Calculations on PdIrSi (P-62m) with DFT (PBEsol) yield a mean atomic volume of 14.0 Å³ per atom.